Computed values

Formula  Symmetry  Case  Theory  Remark  Result
Al5Se8  F-43m  (001) surface, 15.6 Å film  LDA  doubtful: it includes the strain energy of another functional's geometry  surface formation energy 0.32 J m-2
Ga2Al2NP3  R3m  (11-20) surface, 5.5 Å film  r2SCAN+D3(BJ)  -  electron affinity χ 4.57 eV
MoRh3Zn2  P4/mmm  (110) surface, 4.0 Å film  r2SCAN+rVV10  -  E_vac − E_F 4.79 eV
In3Al5PAs7  R3m  neutral Al-on-In antisite (site 1 of 3), 48-atom cell, from the pure elements  LDA  doubtful: it includes the strain energy of another functional's geometry  E_f -0.67 eV